DFT results

Within DFT-r2SCAN, rhombohedral InAsO3 (R3m, rhombohedral) is found to have a density ρ of 5.07 g/cm³, a decomposition energy (negative if stable) of 39 meV/atom and an E_coh per atom of 4.25 eV atom⁻¹. Within DFT-r2SCAN, cubic Ta16W11Os5 (Im-3m, cubic) is found to have a density ρ of 18.47 g/cm³, a decomposition energy (negative if stable) of 3 meV/atom, an E_coh per atom of 8.26 eV atom⁻¹ and a DOS(E_F) of 0.38 per eV per atom. In experiments on Bi2SnTe4 (R-3m), the density is 7.49 g/cm³ (trigonal, calculated from lattice parameters). rhombohedral Bi2SnTe4 (R-3m, rhombohedral) was studied in r²SCAN+rVV10, where its density ρ equals 7.19 g/cm³, its decomposition energy (negative if stable) equals 8 meV/atom and its E_coh per atom equals 2.93 eV atom⁻¹. SmCuW2O8 (P-1) was studied in DFT-r2SCAN, where its density ρ equals 7.58 g/cm³ and its decomposition energy (negative if stable) equals 20 meV/atom.